Compound  Space group  System  Method  Hole effective mass (harmonic mean over directions) [m0]  E − E(R3 ordering) [meV per atom]
ordered LiNb$_{0.5}$Ta$_{0.5}$O$_3$  R$\bar{3}$  R$\bar{3}$ chemical order, 100% hetero-pairs  PBE  1.820  0.552